DFT results

r2SCAN run on tetragonal ordered Sn0.5Ge0.5S in P4/mmm finished: volume per atom = 22.1 Å3/atom